Simulation summary

amorphous phase of InGaZnO₄ (270 K/ps quench), O atom (bonded to 2 Ga and 1 Zn; 2.97 Å from the defect) at an O vacancy holding one H (charge +1; as H on metal; the missing O was bonded to 1 Ga and 3 Zn; nearest metals Ga at 1.8 Å, Zn at 2.1 Å, Zn at 2.3 Å, Zn at 2.8 Å and Zn at 2.9 Å); LAK on r²SCAN geometries (remark: such values missed their lab check; a learned potential made the glass); ¹⁷O NMR quadrupolar coupling parameter C_Q: 4.41 MHz
the reaction CH3CH2CH2* → CH3CHCH2* + H* on Ir(111); harmonic transition-state theory on r²SCAN+rVV10//rev-vdW-DF2 (remark: the same calculation in rev-vdW-DF2 missed its lab check on barriers); base-10 logarithm of the forward reaction rate constant in s⁻¹ at 200 °C: 10.2; base-10 logarithm of the forward reaction rate constant in s⁻¹ at 300 °C: 10.6; base-10 logarithm of the forward reaction rate constant in s⁻¹ at 400 °C: 11.0; log₁₀(k_−1/s⁻¹), reverse step, per site with θ = 1 for each reacting adsorbate, T = 300 °C: 6.4
freestanding ZrO₂ membrane with (101) faces and 8 cation layers, derived from the polar oIII polymorph (Pca2_1), polar axis c, in-plane lattice relaxed, with areas as cut, with 1 × (OH⁻ added on the positive face and H⁺ added on the negative face) per 37 Å² cell; r²SCAN+rVV10 (remark: not checked against measurements; sensitive to the arrangement of H); electron potential energy in vacuum outside the positive polar surface minus that outside the negative one: -0.09 eV
clean Si(001)-2×1, band of the scissor of SiH2 bonded to Si (mixed with the scissor of SiH2 bonded to two Si; one mode per cell) at the reacting site after the step Si2H6(g) → Si2H5* + H* (at the two atoms of one dimer (bare Si and bare Si)), 2.4 nm² cell; rev-vdW-DF2 (remark: the product may have lower forms); harmonic wavenumber: 866 cm⁻¹
Al-terminated γ-TiAl(110) surface reaction TiF₄* + Al(N(CH₃)₂)2* → TiF₃* + Al(N(CH₃)₂)2F*; harmonic transition-state theory on optB88-vdW//rev-vdW-DF2 (remark: the same calculation in rev-vdW-DF2 missed its lab check on barriers); log10 k_fwd (s⁻¹ per site, unit coverages) at 200 °C: 8.3; log10 k_fwd (s⁻¹ per site, unit coverages) at 300 °C: 9.1; log10 k_fwd (s⁻¹ per site, unit coverages) at 400 °C: 9.7; log₁₀(k_−1/s⁻¹), reverse step, per site with θ = 1 for each reacting adsorbate, T = 300 °C: 12.3
O vacancy in amorphous In–Zn–O with a cation ratio In:Zn of 5:1, 174-atom model no. 3, E_F = E_CBM, chemical potential from ½O₂; HISS (remark: a learned potential made the glass; not checked against measurements; corrected for the glass's own relaxation); formation plus migration energy for long-range diffusion, from the lowest-energy site, charge state +2: 3.50 eV
N-transfer step from adsorbed CH₃N to the Ru(101̄5) surface, CH₃N* → CH₃* + N*; RPBE//rev-vdW-DF2; E_a from the adsorbed reactant: 1.41 eV
bare α-quartz SiO2(0001), closed by siloxane bridges, band of the symmetric Hf-N stretch of N bonded to two C and Hf (mixed with the rock of CH3 bonded to C; skeletal bend at N bonded to two C and Hf; one mode per cell) at the reacting site after the step Hf(NEtMe)4 → Hf(NEtMe)3* + NEtMe*, 1.4 nm² surface cell; r²SCAN+rVV10 (remark: not checked against measurements; the product may have lower forms); I_IR per cell (E ⊥ surface): 5.6 km/mol
4H-carborundum, Mo_C center, 4H polytype, C(h) site, neutral, Mo relaxed off-site into an interstitial-vacancy-like configuration; DFT-r2SCAN; minimum molybdenum–silicon separation within the combined coordination environment of Mo and its starting site: 2.19 angstrom; Mo–Si stretching force constant for the nearest Si among the neighbors of Mo and of its initial site: 21.4 eV/Å²; Mo–Si distance for the 2nd to 3rd nearest Si atoms among the neighbors of Mo and of its initial site: 2.22 angstrom; Mo–Si stretching force constant for the 2nd to 3rd nearest Si atoms among the neighbors of Mo and of its initial site: 17.1 eV/Å²; molybdenum–carbon separation (2 closest C atoms neighbouring Mo or its initial position): 2.35 angstrom; Mo–C stretching force constant for the 2 nearest C atoms among the neighbors of Mo and of its initial site: 6.5 eV/Å²
Gd-substituted Pbca Hf₀.₅Zr₀.₅O₂ (antipolar orthorhombic), Gd/(all cations) = 12.5%, compensating O vacancy site fraction = 3.12%, unstressed, disorder represented by a single Hf₁₄Zr₁₄Gd₄O₆₂ quasirandom cell; DFT-r2SCAN (remark: not checked against measurements); shortest edge length of the pseudo-cubic unit cell: 5.085 angstrom; middle pseudocubic lattice parameter: 5.149 angstrom; length of the longest pseudocubic cell edge: 5.279 angstrom
Al-for-N substitution in the TiN(111)/a-HfO₂/TiN(111) stack (excess O: 5.2 nm⁻²), electrode termination layer at interface 1, number of Ti neighbours = 6, sheet density 8.6×10¹³/cm²; DFT-PBEsol (remark: one site in one model; the defect moves or rebonds away from this site; includes a wider rearrangement of the stack; not checked against measurements); formation energy at the electrode's Fermi level (against fcc Al and N2 molecules): 5.55 eV
monoclinic hafnium dioxide, Nᵢ center; DFT-HSE06 (remark: a lower state may be missing; the host's gap may be too narrow; this method missed its lab check); triple donor level (3+/2+) above E_v: 0.96 eV; triple donor level (3+/2+) below E_c: 4.73 eV; double donor level (2+/1+) above E_v: 2.01 eV; double donor level (2+/1+) below E_c: 3.67 eV
SrTiO₃-based perovskite alloy with 2 La on the Sr sublattice and 2 Ga on the Ti sublattice per 8 formula units, one quasi-random cell, stress-free, space group Amm2, pseudocubic axes a ≤ b ≤ c; DFT (LDA) (remark: not checked against measurements; functionals disagree on whether it's polar; the cell is polar, so this may be a frozen ferroelectric's response; omits the quantum motion that keeps real SrTiO3 non-polar; includes local shifts around the defects); point-charge polarization with formal ionic charges: 2.4 μC cm⁻²
V_O filled by two H in amorphous In-Ga-Zn-O, In:Ga:Zn = 2:1:1, site mean; HSE06 + transition-state theory with r²SCAN prefactors (remark: a learned potential made the glass; not checked against measurements; a larger cell would probably lower r2SCAN's barrier at some sites); log10 of the rate per second for two metal-bound H converting to H₂, lowest-barrier path, charge 0, at 100 °C: -4.3; log10 of the rate per second for two metal-bound H converting to H₂, lowest-barrier path, charge 0, at 250 °C: 0.8; log10 of the rate per second for two metal-bound H converting to H₂, lowest-barrier path, charge 0, at 400 °C: 3.7
Ta_2 cluster supported on a WSe₂ monolayer, best structure from the search, no reaction with the substrate; rev-vdW-DF2 (remark: the same calculation in r2SCAN+rVV10 missed its lab check; rests on an intact structure that is metastable against reacting with the surface; the flat form isn't level); energy per atom to break the cluster up completely into isolated adatoms on the surface: 1.58 eV; reaction energy for cluster(N) → cluster(N−1) + isolated adatom, all adsorbed: 3.16 eV; E_f/atom, referenced to the bulk metal: 4.84 eV; cohesive energy per atom of the adsorbed cluster, including its bonding to the surface, vs. free atoms (positive = bound): 3.42 eV
zinc-blende SiGe [F4̄3m, cubic], Rh_Si center, chemically ordered alloy, total spin moment of 1 μ_B in the 0 charge state and 0 μ_B in the -1 charge state; DD-r²SCAN (remark: the same atoms are lower as another defect; from an extrapolated curve; such barriers missed their lab check, and real ones can be far lower); E_b,n (classical, CC diagram, q = 0 before capture): 0.03 eV; classical h⁺ capture barrier (CCD curve crossing, q_initial = -1): 0.84 eV